Relaxed structures from a DFT study of Mo at the coincidence interface of Ir(111) with Si-terminated 3C-SiC(111)

They can include metastable forms and reference structures, such as a clean host or a free molecule. Learned potentials proposed many of the starting structures, and made any amorphous part.

A slab (C36Ir72MoSi36, net moment 7.3 μB), relaxed in r2SCAN with the first 30 atoms held:
145
Lattice="8.1561 4.7089 0 -8.1561 4.7089 0 0 0 34.1" pbc="T T F"
Si -2.704 1.57 14.015
Si -0.006 3.127 14.015
Si -2.704 4.686 14.015
Si 2.734 4.686 14.015
Si -5.423 6.279 14.015
Si 0.014 6.279 14.015
Si -2.725 7.836 14.015
Si 2.713 7.836 14.015
Si 0.015 9.395 14.015
C -1.805 3.128 14.529
C 3.633 3.128 14.529
C 0.914 7.837 14.529
C 0.914 1.558 14.646
C -4.523 4.697 14.616
C 0.914 4.697 14.616
C 6.351 4.697 14.616
C -1.805 6.267 14.646
C 3.633 6.267 14.646
Ir -0.451 0.755 16.574
Ir -4.536 3.142 16.574
Ir -1.805 3.128 16.617
Ir 0.901 3.142 16.574
Ir 3.633 3.128 16.617
Ir -5.864 5.487 16.574
Ir -3.17 5.464 16.574
Ir -0.426 5.486 16.574
Ir 2.267 5.464 16.574
Ir 5.011 5.486 16.574
Ir 0.914 7.837 16.617
Ir -1.818 7.851 16.574
Mo -1.806 3.13 4.926
Si -0.003 0.008 6.474
Si 0.012 3.121 6.499
Si -2.721 4.715 6.527
Si 2.728 4.694 6.491
Si -5.432 6.275 6.491
Si 0.003 6.257 6.479
Si 5.449 6.26 6.5
Si -2.717 7.842 6.491
Si 2.737 7.836 6.479
C 0.919 1.561 7.087
C -1.813 3.142 7.146
C 3.632 3.129 7.087
C -4.532 4.705 7.081
C 0.919 4.694 7.078
C 6.346 4.695 7.087
C -1.808 6.278 7.082
C 3.633 6.261 7.079
C 0.912 7.84 7.051
Si 0.915 1.56 8.996
Si -1.806 3.129 9.005
Si 3.632 3.129 8.992
Si -4.525 4.699 8.994
Si 0.915 4.697 8.991
Si 6.349 4.697 8.996
Si -1.805 6.269 8.995
Si 3.632 6.266 8.992
Si 0.913 7.838 8.974
C -0.9 1.56 9.6
C -3.617 3.128 9.598
C 1.822 3.129 9.598
C -6.339 4.694 9.59
C -0.898 4.697 9.598
C 4.537 4.696 9.598
C -3.619 6.269 9.596
C 1.817 6.271 9.587
C -0.894 7.838 9.591
Si -0.899 1.559 11.502
Si -3.617 3.128 11.502
Si 1.821 3.129 11.501
Si -6.338 4.694 11.498
Si -0.898 4.697 11.502
Si 4.538 4.697 11.501
Si -3.618 6.268 11.5
Si 1.818 6.27 11.496
Si -0.895 7.837 11.498
C 0.017 3.127 12.103
C -8.152 4.706 12.102
C -2.715 4.707 12.102
C 2.722 4.708 12.101
C -5.436 6.259 12.101
C 0.002 6.26 12.102
C 5.439 6.259 12.103
C -2.7 7.836 12.101
C 2.735 7.835 12.101
Ir -4.527 4.696 18.726
Ir 0.911 4.695 18.726
Ir 6.348 4.695 18.726
Ir -3.174 2.332 18.791
Ir -0.434 2.338 18.792
Ir 2.264 2.333 18.791
Ir -7.249 4.709 18.791
Ir -1.811 4.709 18.792
Ir 3.626 4.71 18.792
Ir -3.153 7.046 18.792
Ir -0.455 7.041 18.791
Ir 2.285 7.047 18.792
Ir -1.805 1.556 20.984
Ir 0.914 1.557 21.019
Ir -5.88 3.913 20.983
Ir -3.165 3.913 20.984
Ir -0.443 3.913 20.983
Ir 2.273 3.913 20.984
Ir 4.995 3.913 20.984
Ir -4.523 6.265 20.984
Ir -1.804 6.266 21.019
Ir 0.914 6.265 20.984
Ir 3.633 6.266 21.019
Ir -0.446 8.622 20.984
Ir -0.447 0.773 23.223
Ir -4.52 3.127 23.223
Ir -1.804 3.127 23.226
Ir 0.917 3.127 23.223
Ir 3.633 3.127 23.226
Ir -5.882 5.479 23.223
Ir -3.165 5.482 23.223
Ir -0.445 5.479 23.223
Ir 2.272 5.482 23.223
Ir 4.992 5.48 23.223
Ir -1.802 7.836 23.223
Ir 0.915 7.835 23.226
Ir -3.162 2.341 25.433
Ir -0.444 2.342 25.433
Ir 2.275 2.342 25.432
Ir -7.241 4.696 25.433
Ir -4.522 4.696 25.427
Ir -1.804 4.696 25.433
Ir 0.915 4.696 25.427
Ir 3.633 4.696 25.433
Ir 6.353 4.696 25.428
Ir -3.163 7.051 25.433
Ir -0.444 7.051 25.433
Ir 2.275 7.051 25.433
Ir -1.804 1.556 27.603
Ir 0.916 1.557 27.603
Ir -5.88 3.911 27.601
Ir -3.163 3.912 27.602
Ir -0.442 3.912 27.601
Ir 2.275 3.912 27.602
Ir 4.995 3.911 27.601
Ir -4.523 6.265 27.602
Ir -1.803 6.266 27.602
Ir 0.915 6.265 27.603
Ir 3.634 6.266 27.602
Ir -0.444 8.621 27.602
